Computed values

formula	space group	case	functional	remark	result
Zr single atom + V_S(top) in free-standing GaS monolayer	-	-	rev-vdW-DF2 on r2SCAN+rVV10 geometries	not checked against measurements; may not be converged; leaving the opening costs more; a lower state that displaces an atom of the sheet isn't counted	energy barrier for passing through the monolayer from its lowest-energy site 1.23 eV
reaction Ni(EtCp)2(g) + 28 N2O(g) → Ni(s) + 14 CO2(g) + 9 H2(g) + 28 N2(g)	-	-	RPBE//rev-vdW-DF2	this method missed its lab check, putting depositions too far uphill	ΔE<sub>rxn</sub> (electronic) -65.90 eV; free energy change of the reaction at 200 °C, 1 bar of each gas -83.24 eV; free energy change of the reaction at 300 °C, 1 bar of each gas -86.26 eV; free energy change of the reaction at 400 °C, 1 bar of each gas -89.35 eV
bulk HfF4	C2/c	etch reaction HfF4(s) + 2 H2O(g) → HfF2(OH)2(g) + 2 HF(g)	HSE06-D3(BJ)//r2SCAN+rVV10	only r2SCAN+rVV10 has a lab check's verdict	overall reaction energy per atom removed 3.34 eV
bixbyite In2O3	Ia-3	interstitial N, net spin 1 μB at charge +4 and 0 μB at charge +3, in a metastable form at charge +3	HSE06	the same atoms are lower as another defect; from an extrapolated curve; such values missed their lab check	E(q = +4, R<sub>eq</sub> of q = +3) − E(q = +4, R<sub>eq</sub> of q = +4) 1.55 eV; S (q = +4, from the q = +3 geometry) 46
the reaction Ru(EtCp)(dmpd)* → Ru(CH3C(CH2)CHC(CH2)CH2)(EtCp)* + H* on Ru(10-15) precovered with 1.2 (EtCp) per nm²	-	1.69 nm² cell, dmpd: 2,4-dimethylpentadienyl	r2SCAN+rVV10//rev-vdW-DF2	the same calculation in rev-vdW-DF2 missed its lab check on clean surfaces' barriers	E<sub>TS</sub> − E<sub>IS</sub>, with the adsorbed reactant as initial state 0.65 eV; transition-state level on the energy profile, with the gas-phase reactant as zero -3.62 eV
the reaction 10 TiF4(g) + 12 SiHCl3(g) → TiSi2(s) + 9 TiCl4(g) + 10 SiF4(g) + 6 H2(g)	-	-	CCSD(T) with measured sublimation enthalpies and rev-vdW-DF2's formation energy of the solid	-	298 K reaction enthalpy -15.67 eV
initially bare monoclinic WO3(001), after adsorbing 1.8 HF per nm²	-	removal of one surface atom as WO2F2(g), 1.08 nm² cell	rev-vdW-DF2//r2SCAN+rVV10	not checked against measurements; an upper bound	lowest-energy removal cost among the sites examined, any ligands taken off the surface 4.05 eV
α-cristobalite SiO2(101) with 4.9 single silanols per nm²	-	band of the O-H stretch of hydrogen-bonded OH bonded to Si (one mode per cell) at the reacting site after the step O-MoCl3(OH)* + H2O → O-MoCl2(OH)2* + HCl (earlier: MoCl5 binds at O-H and loses Cl as HCl, then H2O replaces the grafted group's Cl with OH, releasing HCl), 1.6 nm² cell	PBEsol	such values missed their lab check in r2SCAN+rVV10; the product may have lower forms	harmonic normal-mode frequency 3315 1/cm
amorphous In-Ga oxide (In:Ga = 2:1)	-	O atom (bonded to 3 In and 1 Ga; 4.00 Å from the defect) at an O vacancy holding one H (charge -1; as H on metal; the missing O was bonded to 4 In; nearest metals In at 2.1 Å, In at 2.2 Å, In at 2.3 Å, In at 2.4 Å and Ga at 2.7 Å)	HSE06 on r2SCAN geometries	such values missed their lab check; a learned potential made the glass; it may ionize in a larger cell; metals trap two of the electrons, and in HSE06 such forms are almost never as stable as charge +1	C_Q (e²qQ/h) of ¹⁷O -2.53 MHz
non-crystalline Ga-Zn oxide of metal composition Ga:Zn = 2:1	-	Ga atom (neighbours O at 1.89, 1.95, 1.95 and 2.03 Å; H at 1.62 Å; nearest metal Ga at 2.76 Å; 1.62 Å from the defect) at an O vacancy holding two H (charge 0; as two H on metals; the missing O was bonded to 2 Ga and 2 Zn; nearest metals Ga at 2.2 Å, Ga at 2.4 Å, Zn at 2.5 Å, Zn at 2.6 Å and Ga at 3.6 Å)	HSE06 on r2SCAN geometries	such values missed their lab check; a learned potential made the glass; the sign means little, as η is near 1	C_Q (e²qQ/h) of ⁷¹Ga -21.8 MHz; asymmetry parameter η of the electric field gradient tensor 0.95
ligand redistribution MoO(CH<sub>3</sub>)<sub>3</sub>Cl(g) + Al(CH<sub>3</sub>)<sub>3</sub>(g) → MoO(CH<sub>3</sub>)<sub>4</sub>(g) + Al(CH<sub>3</sub>)<sub>2</sub>Cl(g)	-	-	ωB97M-V//ωB97X-D3(BJ)	not checked against measurements	298 K reaction enthalpy -0.7 kJ mol⁻¹; reaction Gibbs energy Δ<sub>r</sub>G at 100 °C and 1 bar -6.1 kJ mol⁻¹; reaction Gibbs energy Δ<sub>r</sub>G at 200 °C and 1 bar -7.8 kJ mol⁻¹; reaction Gibbs energy Δ<sub>r</sub>G at 300 °C and 1 bar -9.6 kJ mol⁻¹; reaction Gibbs energy Δ<sub>r</sub>G at 400 °C and 1 bar -11.4 kJ mol⁻¹
S vacancy near the interface between amorphous Al<sub>2</sub>O<sub>3</sub> and monolayer MoS<sub>2</sub>, Al<sub>2</sub>O<sub>3</sub> on top	-	1.5 Å into the monolayer MoS2 from interface 2, total charge +1, reaction: H in the S vacancy → the vacancy + H on a nearby anion	HISS	one path at one site in one model; not checked against measurements	E<sub>a</sub>,fwd 1.67 eV; reverse activation energy 3.19 eV; E<sub>FS</sub> − E<sub>IS</sub> -1.52 eV
a-InGaZnO (In:Ga:Zn = 3:1:2)	-	O atom (bonded to 1 In, 1 Ga and 2 Zn; 2.60 Å from the defect) at interstitial H (charge +1; as a hydroxyl; nearest metals In at 2.4 Å, In at 2.4 Å, Ga at 2.4 Å, Zn at 2.6 Å and Zn at 3.2 Å)	r2SCAN	such values missed their lab check; a learned potential made the glass	C_Q (e²qQ/h) of ¹⁷O -4.33 MHz; asymmetry parameter η of the electric field gradient tensor 0.42
tantalum metal	P4<sub>2</sub>/mnm	C in an interstitial position (C<sub>i</sub>), most stable site, C next to 7 Ta, C taken from CH4 with release of H2	r2SCAN	this method missed its lab check on heats of solution	E<sub>sol</sub> (no ZPE) 0.48 eV; ZPE-corrected solution energy -0.09 eV
combined attack of H<sub>3</sub>PO<sub>4</sub>(aq) and H<sub>3</sub>O⁺(aq) that cleaves the Si–N bond in silicon nitride modeled as the cluster Si(NH<sub>2</sub>)<sub>2</sub>(OH)-NHSiH<sub>3</sub>	-	3 further explicit waters, etchant at 1 mol/L, its parts already together, associative path	PBE0-D3(BJ)/SMD//B3LYP-D4	this method missed its lab check; no saddle was found, so a constrained structure stands in for it	Gibbs free energy of the fourth transition state (Si-N bond cleavage) relative to the separated reactants at 25 °C -42.5 kJ mol⁻¹
solid Cr(C2HF2N)(CO)5 (C2HF2N has SMILES [C-]#[N+]C(F)F)	-	molecular crystal, space group P-1, 2 formula units per primitive cell	r2SCAN-D4//rev-vdW-DF2	the same calculation in rev-vdW-DF2 missed its lab check on differences between like compounds; melting and decomposition are ignored; this method overstates metal-organics' vapor pressures, on average over tenfold; a very soft mode may overstate the entropy and pressure	log10 vapour pressure (Pa) at -75 °C -4.0; log10 vapour pressure (Pa) at -25 °C 0.7; log10 vapour pressure (Pa) at 25 °C 3.8; sublimation point at 1 Torr 268 K